Computed values

w-Al0.67Sc0.33N(0001) capacitor (Mo(110) electrodes, shorted, V = 0), 8 cation planes thick, ordered alloy with zigzag chains of the rarer cation, bcc Mo strained to fit the film, abrupt single-domain model, with Ru in place of the metal of the electrode's first plane at its top interface, polarized toward the top interface
functional: PBEsol with a finer k-mesh on r2SCAN+rVV10 geometries
remark: the same calculation in HSE06 missed its lab check; an electrode reconstructed
electron barrier height for polarization directed away from the interface: 0.83 eV
electron injection barrier at the electrode to which the polarization points: 1.08 eV
φBp at the interface where P points from the electrode into the film: 2.02 eV
p-type SBH (polarization into the interface): 1.77 eV

a shorted capacitor of wurtzite Zn0.67Mg0.33O (0001) between B-ended TiB2(0001) electrodes, 8 cation planes thick, ordered alloy with zigzag chains of the rarer cation, AlB2-type TiB2 strained to fit the film, abrupt single-domain model
functional: r2SCAN+rVV10
remark: the same calculation in HSE06 missed its lab check; the electrode is strained by up to 7.3%; an electrode reconstructed; carriers spilled into the film in r2SCAN+rVV10, so barriers and fields reflect a pinned band edge, not the interface
electron barrier height for polarization directed away from the interface: -1.11 eV
electron injection barrier at the electrode to which the polarization points: 1.27 eV
φBp at the interface where P points from the electrode into the film: 3.22 eV
p-type SBH (polarization into the interface): 0.84 eV

a shorted capacitor of tetragonal (P4mm) PbZr0.5Ti0.5O3 (001) between TiC(001) electrodes, 16 cation planes thick, ending in (Zr,Ti)O2 below and PbO above, ordered alloy, rock-salt TiC strained to fit the film, abrupt single-domain model, polarized toward the top interface
functional: r2SCAN+rVV10
remark: the same calculation in HSE06 missed its lab check; the electrode is strained by up to 7.7%; carriers spilled into the film in r2SCAN+rVV10, so barriers and fields reflect a pinned band edge, not the interface
electron barrier height for polarization directed away from the interface: 0.97 eV
electron injection barrier at the electrode to which the polarization points: -0.20 eV
φBp at the interface where P points from the electrode into the film: 1.85 eV
p-type SBH (polarization into the interface): 3.02 eV

ferroelectric orthorhombic (Pca2_1) Hf0.5Zr0.5O2(001) sandwiched between ZrN(110) electrodes under short-circuit conditions, film thickness 8 cation planes, ordered cation arrangement, misfit strain taken up by rock-salt ZrN, sharp interfaces, no domain walls, P measured from cubic fluorite
functional: HSE06 band edges on the r2SCAN+rVV10 line-up
remark: this method missed its lab check; the electrode is strained by up to 6.4%; an electrode reconstructed
electron barrier height for polarization directed away from the interface: 1.45 eV
electron injection barrier at the electrode to which the polarization points: 1.20 eV
φBp at the interface where P points from the electrode into the film: 4.31 eV
p-type SBH (polarization into the interface): 4.56 eV

short-circuited Ir(111)/Hf0.5Zr0.5O2(111)/Ir(111) capacitor with the film in the ferroelectric Pca2_1 phase, 6 cation planes thick, ordered alloy, fcc Ir strained to fit the film, abrupt single-domain model, polarization counted from cubic fluorite, with 1/2 O removed for each outermost cation at its top interface, polarized away from the top interface
functional: PBEsol on r2SCAN+rVV10 geometries
remark: the same calculation in HSE06 missed its lab check
electron barrier height for polarization directed away from the interface: 1.70 eV
electron injection barrier at the electrode to which the polarization points: 1.95 eV
φBp at the interface where P points from the electrode into the film: 2.30 eV
p-type SBH (polarization into the interface): 2.05 eV

a shorted capacitor of tetragonal (P4mm) PbZr0.5Ti0.5O3 (001) between Ni(001) electrodes, 16 cation planes thick, ending in (Zr,Ti)O2 below and PbO above, ordered alloy, fcc Ni strained to fit the film, single domain, polarized away from the top interface
functional: PBEsol on r2SCAN+rVV10 geometries
remark: the same calculation in HSE06 missed its lab check; an interface reacted; carriers spilled into the film in r2SCAN+rVV10, so barriers and fields reflect a pinned band edge, not the interface
electron barrier height for polarization directed away from the interface: 0.97 eV
electron injection barrier at the electrode to which the polarization points: -0.21 eV
φBp at the interface where P points from the electrode into the film: 1.44 eV
p-type SBH (polarization into the interface): 2.61 eV

a shorted capacitor of tetragonal (P4mm) PbZr0.5Ti0.5O3 (001) between Ni-ended NiAl(001) electrodes, 17 cation planes thick, ending in PbO, ordered alloy, CsCl-type NiAl strained to fit the film, abrupt single-domain model
functional: spin-polarized r2SCAN+rVV10 on geometries relaxed without spin
remark: the same calculation in HSE06 missed its lab check
electron barrier height for polarization directed away from the interface: 1.51 eV
electron injection barrier at the electrode to which the polarization points: 0.76 eV
φBp at the interface where P points from the electrode into the film: 1.30 eV
p-type SBH (polarization into the interface): 2.05 eV

a shorted capacitor of polar (Pca21) Hf0.5Zr0.5O2 (001) between Ti-ended TiN(111) electrodes, 8 cation planes thick, ordered alloy, rock-salt TiN strained to fit the film, abrupt single-domain model, polarization counted from cubic fluorite, with 1/2 O added and 1/2 H added for each outermost cation at its top interface, polarized away from the top interface
functional: PBEsol with a finer k-mesh on r2SCAN+rVV10 geometries
remark: the same calculation in HSE06 missed its lab check; the film became distorted at an interface
electron barrier height for polarization directed away from the interface: 0.65 eV
electron injection barrier at the electrode to which the polarization points: 0.29 eV
φBp at the interface where P points from the electrode into the film: 3.36 eV
p-type SBH (polarization into the interface): 3.72 eV

a shorted capacitor of polar (Pca21) Hf0.5Zr0.5O2 (001) on Ti-ended TiN(111) and under Mo(110), 8 cation planes thick, ordered alloy, rock-salt TiN and bcc Mo strained to fit the film, abrupt single-domain model, polarization counted from cubic fluorite, polarized toward the top interface
functional: r2SCAN+rVV10
remark: the same calculation in HSE06 missed its lab check
electron barrier height for polarization directed away from the interface: 1.02 eV
electron injection barrier at the electrode to which the polarization points: 1.62 eV
φBp at the interface where P points from the electrode into the film: 3.60 eV
p-type SBH (polarization into the interface): 2.99 eV

(0001)-oriented wurtzite GaN between short-circuited vanadium-terminated VN(111) electrodes, 8 cation planes across the film, misfit taken up by straining the rock-salt VN, single-domain configuration
functional: PBEsol on r2SCAN+rVV10 geometries
remark: the same calculation in HSE06 missed its lab check; an interface reacted; carriers spilled into the film in r2SCAN+rVV10, so barriers and fields reflect a pinned band edge, not the interface; in GaN, electron barriers came out too high and hole barriers too low
electron barrier height for polarization directed away from the interface: -0.81 eV
electron injection barrier at the electrode to which the polarization points: 1.19 eV
φBp at the interface where P points from the electrode into the film: 2.67 eV
p-type SBH (polarization into the interface): 0.68 eV

short-circuited Rh(111)/Hf0.5Zr0.5O2(111)/Rh(111) capacitor with the film in the ferroelectric Pca2_1 phase, 6 cation planes thick, ordered alloy, fcc Rh strained to fit the film, abrupt single-domain model, polarization counted from cubic fluorite, with 1/2 F added for each outermost cation at its top interface, polarized away from the top interface
functional: RPBE on r2SCAN+rVV10 geometries
remark: the same calculation in HSE06 missed its lab check
electron barrier height for polarization directed away from the interface: 1.89 eV
electron injection barrier at the electrode to which the polarization points: 1.98 eV
φBp at the interface where P points from the electrode into the film: 2.27 eV
p-type SBH (polarization into the interface): 2.18 eV

w-AlN(0001) capacitor (Pt(111) electrodes, shorted, V = 0), 8 cation planes thick, fcc Pt strained to fit the film, abrupt single-domain model, with 1/3 N removed and 1/3 O added for each outermost cation at its top interface, polarized toward the top interface
functional: r2SCAN+rVV10
remark: the same calculation in HSE06 missed its lab check; an electrode reconstructed
electron barrier height for polarization directed away from the interface: 3.48 eV
electron injection barrier at the electrode to which the polarization points: 2.67 eV
φBp at the interface where P points from the electrode into the film: 1.42 eV
p-type SBH (polarization into the interface): 2.23 eV

ferroelectric orthorhombic (Pca2_1) Hf0.5Zr0.5O2(001) sandwiched between RuAl(110) electrodes under short-circuit conditions, 8 cation planes thick, ordered alloy, CsCl-type RuAl strained to fit the film, abrupt single-domain model, polarization counted from cubic fluorite, with 1 O removed for each outermost cation at its top interface, polarized toward the top interface
functional: TASK on r2SCAN+rVV10 geometries
remark: the same calculation in HSE06 missed its lab check
electron barrier height for polarization directed away from the interface: 1.72 eV
electron injection barrier at the electrode to which the polarization points: 0.47 eV
φBp at the interface where P points from the electrode into the film: 3.58 eV
p-type SBH (polarization into the interface): 4.83 eV

tetragonal BaTiO3(001) thin film (space group P4mm) with iron (001) top and bottom electrodes shorted together, 16 cation planes thick, ending in TiO2 below and BaO above, bcc Fe strained to fit the film, abrupt single-domain model, polarized away from the top interface, reached by spontaneous reversal from the opposite polarity
functional: PBEsol on r2SCAN+rVV10 geometries
remark: the same calculation in HSE06 missed its lab check; carriers spilled into the film in r2SCAN+rVV10, so barriers and fields reflect a pinned band edge, not the interface
electron barrier height for polarization directed away from the interface: -0.13 eV
electron injection barrier at the electrode to which the polarization points: -0.18 eV
φBp at the interface where P points from the electrode into the film: 1.95 eV
p-type SBH (polarization into the interface): 2.00 eV

a shorted capacitor of tetragonal (P4mm) BaTiO3 (001) on SrO-ended SrRuO3(001) and under SrO-ended SrVO3(001), 17 cation planes thick, ending in TiO2, cubic perovskite SrRuO3 and cubic perovskite SrVO3 strained to fit the film, abrupt single-domain model, polarized away from the top interface
functional: PBEsol on r2SCAN+rVV10 geometries
remark: the same calculation in HSE06 missed its lab check; sensitive to spin; a band edge is near the Fermi level in r2SCAN+rVV10, so carriers may spill into the film
electron barrier height for polarization directed away from the interface: 0.38 eV
electron injection barrier at the electrode to which the polarization points: 0.03 eV
φBp at the interface where P points from the electrode into the film: 1.44 eV
p-type SBH (polarization into the interface): 1.79 eV

a shorted capacitor of wurtzite Al0.67Sc0.33N (0001) on Pt(111) and under Pd(111), 8 cation planes thick, ordered alloy with zigzag chains of the rarer cation, fcc Pt and fcc Pd strained to fit the film, abrupt single-domain model, polarized toward the top interface
functional: TASK on r2SCAN+rVV10 geometries
remark: the same calculation in HSE06 missed its lab check
electron barrier height for polarization directed away from the interface: 2.30 eV
electron injection barrier at the electrode to which the polarization points: 2.25 eV
φBp at the interface where P points from the electrode into the film: 1.61 eV
p-type SBH (polarization into the interface): 1.66 eV

polar orthorhombic Hf0.5Zr0.5O2(001) thin film (space group Pca2_1) with silicon-terminated CoSi2(001) top and bottom electrodes shorted together, 8 cation planes thick, ordered alloy, fluorite-type CoSi2 strained to fit the film, abrupt single-domain model, polarization counted from cubic fluorite, with 1/2 H added for each outermost cation at its top interface, polarized toward the top interface
functional: HSE06 band edges on the r2SCAN+rVV10 line-up
remark: this method missed its lab check; the electrode is strained by up to 5.1%
electron barrier height for polarization directed away from the interface: 1.89 eV
electron injection barrier at the electrode to which the polarization points: 1.40 eV
φBp at the interface where P points from the electrode into the film: 3.86 eV
p-type SBH (polarization into the interface): 4.34 eV

shorted capacitor of tetragonal (P42/nmc) ZrO2 (100) between O-ended IrO2(100) electrodes, 8 cation planes thick, clamped to the polar phase's lattice, pseudocubic indices, fourfold axis in the plane along the polar phase's long axis, rutile IrO2 strained to fit the film, single domain
functional: TASK on r2SCAN+rVV10 geometries
remark: the same calculation in HSE06 missed its lab check
Schottky barrier for electrons, averaged over the two electrodes: 2.93 eV
hole barrier height averaged over both interfaces: 2.30 eV

polar Pca2_1 Hf0.5Zr0.5O2(001) slab between the Ta faces of two TaN(111) electrodes shorted together, 8 cation planes thick, ordered alloy, rock-salt TaN strained to fit the film, abrupt single-domain model, polarization counted from cubic fluorite, with 1 O added for each outermost cation at its top interface, polarized toward the top interface
functional: spin-polarized r2SCAN+rVV10 on geometries relaxed without spin
remark: the same calculation in HSE06 missed its lab check; an electrode reconstructed
electron barrier height for polarization directed away from the interface: 0.98 eV
electron injection barrier at the electrode to which the polarization points: 0.69 eV
φBp at the interface where P points from the electrode into the film: 3.64 eV
p-type SBH (polarization into the interface): 3.93 eV

w-AlN(0001) capacitor (V(111) electrodes, shorted, V = 0), tFE = 8 cation layers, V (bcc) strained to the FE, abrupt interfaces, single domain
functional: PBEsol on r2SCAN+rVV10 geometries
remark: the same calculation in HSE06 missed its lab check; an electrode reconstructed
electron barrier height for polarization directed away from the interface: 2.21 eV
electron injection barrier at the electrode to which the polarization points: 1.93 eV
φBp at the interface where P points from the electrode into the film: 2.00 eV
p-type SBH (polarization into the interface): 2.28 eV

w-Al0.67Sc0.33N(0001) capacitor (Pt(111) electrodes, shorted, V = 0), 8 cation planes, ordered alloy with zigzag minority-cation chains, fcc Pt in-plane strained to the film, abrupt interfaces and one domain, all top-interface cations of the film replaced by Ga, polarization pointing into the film from the top interface
functional: RPBE on r2SCAN+rVV10 geometries
remark: the same calculation in HSE06 missed its lab check
electron barrier height for polarization directed away from the interface: 1.43 eV
electron injection barrier at the electrode to which the polarization points: 1.98 eV
φBp at the interface where P points from the electrode into the film: 1.58 eV
p-type SBH (polarization into the interface): 1.03 eV

a shorted capacitor of wurtzite Al0.67Sc0.33N (0001) on Pt(111) and under Au(111), 8 cation planes thick, ordered alloy with zigzag chains of the rarer cation, fcc Pt and fcc Au strained to fit the film, abrupt single-domain model, polarized away from the top interface
functional: TASK on r2SCAN+rVV10 geometries
remark: the same calculation in HSE06 missed its lab check
electron barrier height for polarization directed away from the interface: 2.86 eV
electron injection barrier at the electrode to which the polarization points: 2.63 eV
φBp at the interface where P points from the electrode into the film: 1.02 eV
p-type SBH (polarization into the interface): 1.26 eV

(0001)-oriented wurtzite Al0.67Sc0.33N between short-circuited titanium-terminated TiN(111) electrodes, 8 cation planes, ordered alloy, zigzag minority-cation chains, rock-salt TiN matched to film, abrupt, single domain, Mo-for-metal swap in the first electrode plane at the top interface, polarized toward the top interface
functional: RPBE on r2SCAN+rVV10 geometries
remark: the same calculation in HSE06 missed its lab check; the electrode is strained by up to 5.6%
electron barrier height for polarization directed away from the interface: 0.58 eV
electron injection barrier at the electrode to which the polarization points: 1.52 eV
φBp at the interface where P points from the electrode into the film: 2.44 eV
p-type SBH (polarization into the interface): 1.51 eV

ferroelectric orthorhombic (Pca2_1) ZrO2(001) sandwiched between NiAl(110) electrodes under short-circuit conditions, sharp-interface monodomain model, 8 cation planes, NiAl (CsCl prototype) strained to the film's in-plane cell, cubic fluorite reference for P
functional: PBEsol on r2SCAN+rVV10 geometries
remark: the same calculation in HSE06 missed its lab check; the electrode is strained by up to 7.8%; an electrode reconstructed
electron injection barrier at the electrode to which the polarization points: 0.99 eV